DFT results

formula; space group; case; method; remark; surface energy γ [J/m²]; experiment
hcp Ag; P63/mmc; (11-20) surface, 7.2 Å film; DFT (PBEsol); -; 1.17; Ag (Fm-3m): mean surface energy = 1.13 J/m²
LiGaS2; Pna21; (010) surface, 7.9 Å film; DFT (PBEsol); -; 0.53; -
ordered ZrPtGe₀.₅Si₀.₅(112̄0) surface; R3m, #160; film 6.5 angstroms in thickness; DFT (PBE); -; 1.91; -
ordered In₀.₆Al₀.₄As₀.₄Sb₀.₆(100) surface; Imm2, #44; film 8.9 angstroms in thickness; rev-vdW-DF2; doubtful: it includes the strain energy of another functional's geometry; 0.55; -
ScGaAl₂P₄(110) surface; P4/mmm, #123; film 12.9 angstroms in thickness; DFT-LDA; doubtful: it includes the strain energy of another functional's geometry; 0.77; -
ordered NbAs₀.₅P₀.₅(010) surface; Pc, #7; film 14.3 angstroms in thickness; DFT (PBE); doubtful: it includes the strain energy of another functional's geometry; 1.86; -
W₂MoSi₆(100) surface; C2/m, #12; film 15.6 angstroms in thickness; DFT-LDA; doubtful: it includes the strain energy of another functional's geometry; 2.77; -
w-AlN(112̄0) surface; -; film 4.7 angstroms in thickness; CHGNet 0.3.0 (machine-learned potential); -; 1.72; -
bcc Fe(001) surface; Im3̄m, #229; film 4.2 angstroms in thickness; PW91; doubtful: it includes the strain energy of another functional's geometry; 2.51; Fe (Im-3m): mean surface energy = 2.1 J/m² (generally measured just below the melting point)
BaSrTiO₄(100) surface; I4mm, #107; film 9.8 angstroms in thickness; DFT (PBEsol); -; 1.00; -
Au₃CuSn₄(100) surface; C2/m, #12; film 16.5 angstroms in thickness; DFT (PBE); -; 0.77; -
FeB-type LaSi; Pnma; (010) surface, 5.9 Å film; DFT (PBEsol); -; 1.07; -
InBeN(001) surface; Cmce, #64; film 5.0 angstroms in thickness; DFT (PBEsol); -; 1.47; -
rosiaite-type PbSb₂O₆(112̄0) surface; -; film 10.8 angstroms in thickness; SevenNet-l3i5 (machine-learned potential); -; 0.90; -
RuAg₂(111) surface; Fm3̄m, #225; film 7.2 angstroms in thickness; DFT-LDA; doubtful: it includes the strain energy of another functional's geometry; 1.06; -
MnFePdSi(110) surface; F4̄3m, #216; film 4.1 angstroms in thickness; r2SCAN meta-GGA; doubtful: it includes the strain energy of another functional's geometry; 1.54; -